Simulation summary

## Hf1 N3 Ru2 (space group P-3m1, no. 164)
SevenNet-0 (machine-learned potential) results
remark: doubtful: it relaxed to a cell whose proportions differ from the given one's by over 8%
lowest optical phonon frequency at Γ (imaginary shown as negative): -92.10 1/cm

## hcp Ni, spins alternating (0001) planes
GGA-PBE results
remark: doubtful: it includes the strain energy of another functional's geometry
total energy relative to the FM-initialised calculation: 57.89 meV per Ni atom

## F6 Pb2 Sr1 (space group I4/mmm, no. 139)
GGA-PBE results
remark: without LO-TO splitting
top zone-centre optical mode: 391 1/cm

## ordered Ga0.5Al0.5Sb (space group P3m1, no. 156)
PET-OMat-S (machine-learned potential) results
lowest optical phonon frequency at Γ (imaginary shown as negative): 45.39 1/cm

## ordered PbHf0.5Ti0.5O3 (space group I4mm, no. 107), at 5 GPa
GGA-PBEsol results
V/N: 12.7 Å³ per atom

## Cd1 Hf1 Mo1 O6 (space group P312, no. 149)
PET-MAD-S 1.6 (machine-learned potential) results
elastic stiffness constant C44: 32.73 GPa
Poisson's ratio (Voigt–Reuss–Hill average): 0.338
longitudinal sound velocity v_l (polycrystalline): 5.171 km s⁻¹
S-wave velocity of the polycrystalline material: 2.560 km s⁻¹
Θ_D (elastic): 366.3 K

## ordered Sn0.5Si0.5C (space group P63mc, no. 186)
LDA results
hole effective mass (harmonic mean over directions): 0.521 m0

## Ge1 Si11 (space group C2, no. 5)
GFN1-xTB (tight binding) results
theoretical electronic band gap: 0.43 eV

## Mg3 P1 (space group Pm-3m, no. 221)
GGA-PBEsol results
remark: doubtful
mean Fermi speed: 8.708 10⁵ m/s

## ordered Hf0.5Zr0.5O2 (space group P-4m2, no. 115), +2% biaxial strain in the (001) plane
GGA-PBE results
theoretical electronic band gap: 3.87 eV

## Sb4 Ta3 Zr3 (space group Amm2, no. 38)
GGA-PBE results
calculated density: 10.16 g/cm^3
average nearest-neighbor distance: 2.875 Å
cell length a: 3.535 Å
b: 10.92 Å
cell parameter along the c axis: 11.04 Å
average distance from the Sb site to its first coordination shell: 3.004 Å

## Tl3AsSe3 (space group R3m)
r²SCAN results
theoretical electronic band gap: 1.01 eV
experiment: band gap 1.3 eV